Computed values

[r²SCAN+U] Sr2CrWO6 double perovskite in I4/m, #87: formation energy from the elements = -2.79 eV/atom